First-principles data

| Compound | Symmetry | Method | Remark | Energy of mixing from Fe and Ni in the Im-3m structure [meV/atom] |
|---|---|---|---|---|
| Fe3Ni | Fm-3m | PET-OMat-S (machine-learned potential) | doubtful: the cell and its end members may not have kept one structure | 12.28 |